dissociation of adsorbed CH$_{3}$NHC into adsorbed CH$_{2}$NHC and H on Ru(10$\bar{1}$1) | harmonic transition-state theory on optB88-vdW//rev-vdW-DF2 (remark: the same calculation in rev-vdW-DF2 missed its lab check on barriers) | 200 °C forward rate constant, log10(k/s⁻¹): 5.0 | 300 °C forward rate constant, log10(k/s⁻¹): 6.4 | 400 °C forward rate constant, log10(k/s⁻¹): 7.3 | log10 of the reverse reaction rate per site in s⁻¹ at unit coverages and 300 °C: 6.7
the reaction Mo(CO)6* → Mo(CO)5* + CO* on Mo(110) precovered with 4.6 NH per nm², 1.75 nm² cell | harmonic transition-state theory on rev-vdW-DF2 (remark: this method missed its lab check on clean surfaces' barriers; no saddle, as the path falls straight to the products; may be too fast, as any rise to the separated fragments isn't counted) | 200 °C forward rate constant, log10(k/s⁻¹): 10.9 | 300 °C forward rate constant, log10(k/s⁻¹): 11.4 | 400 °C forward rate constant, log10(k/s⁻¹): 11.6 | log₁₀ of the reaction probability per gas-surface collision at 300 °C, without blocking by the layer: 0.0